DFT results

According to r2SCAN, In2GaAlP4 (R3m) (-0.8% biaxial strain in the (0001) plane) has a hole eff. mass (directional harmonic avg.) of 0.262 mₑ, a strain energy per atom of 1.659 meV per atom and a direction-averaged in-plane stress σ_ip (positive for tension) of -1.384 GPa. At the r2SCAN level, monoclinic Sn2Zn2GeO8 (C2/m, monoclinic) (remark: doubtful) shows a hole eff. mass (directional harmonic avg.) of 3.428 mₑ. At the LDA level, monoclinic GaNF (C2/m, monoclinic) shows a hole eff. mass (directional harmonic avg.) of 1.499 mₑ. At the SCAN level, trigonal HgSnS2 (P3m1, trigonal) shows a hole eff. mass (directional harmonic avg.) of 0.590 mₑ. At the HLE17 level, trigonal ordered In0.5Al0.5S0.25Te0.75 (P3m1, trigonal) shows a hole eff. mass (directional harmonic avg.) of 0.402 mₑ. According to PBEsol, RbMg4Sb3 (P4/mmm) (+1% uniaxial strain along [001], other dimensions held) has a hole eff. mass (directional harmonic avg.) of 0.534 mₑ, a strain energy per atom of 0.306 meV per atom and an applied uniaxial stress (σ > 0 for tension) of 0.320 GPa. At the r2SCAN+D3(BJ) level, orthorhombic CSe (Pnma, orthorhombic) shows a hole eff. mass (directional harmonic avg.) of 2.153 mₑ. At the LDA level, triclinic C4H4GaI3N2 (P-1, triclinic) shows a hole eff. mass (directional harmonic avg.) of 2.262 mₑ. At the PBEsol level, C2H4O2SSe (Pc) shows a hole eff. mass (directional harmonic avg.) of 1.658 mₑ. According to r2SCAN+D3(BJ), alpha-Bi2SeO5 (Aem2, orthorhombic) has a hole eff. mass (directional harmonic avg.) of 2.021 mₑ. At the r2SCAN level, cubic Rh2MgS4 (Fd-3m, cubic) shows a hole eff. mass (directional harmonic avg.) of 1.482 mₑ, a G_H of 38.54 GPa, a Young's modulus E in the Hill approximation of 103.3 GPa, an elastic stiffness c11 of 144.4 GPa and an elastic stiffness c12 of 89.95 GPa. According to LDA+SOC, cubic xenon (Xe) (Fm-3m, cubic) has a hole eff. mass (directional harmonic avg.) of 1.723 mₑ. At the HSE06 level, CuInSi2O6 (R3) (remark: doubtful) shows a hole eff. mass (directional harmonic avg.) of 3.860 mₑ. At the r2SCAN+D3(BJ) level, In3Ga5Se5S3 (P3m1) (+1.5% biaxial strain in the (0001) plane) shows a hole eff. mass (directional harmonic avg.) of 0.336 mₑ, a strain energy per atom of 3.742 meV per atom and a direction-averaged in-plane stress σ_ip (positive for tension) of 1.629 GPa. At the PBEsol level, brookite TiO2 (Pbca) (+4.5% shear strain between [010] and [001]) shows a hole eff. mass (directional harmonic avg.) of 1.537 mₑ, a strain energy per atom of 5.788 meV per atom and a shear stress of 3.841 GPa. Experiment gives unstrained TiO2 (anatase, I41/amd) a hole mass of 0.8 m_e. At the rev-vdW-DF2 level, trigonal ZrSe2O6 (P-3m1, trigonal) (-3% isotropic strain within the (0001) plane) shows a hole eff. mass (directional harmonic avg.) of 1.855 mₑ, a strain energy per atom of 16.26 meV per atom and a direction-averaged in-plane stress σ_ip (positive for tension) of -5.319 GPa.